monoclinic KAgHgS₂ (No. 12), under biaxial strain of -1.5% in the (010) plane; r2SCAN meta-GGA (remark: doubtful); hole effective mass (harmonic mean over directions) 0.323 m_0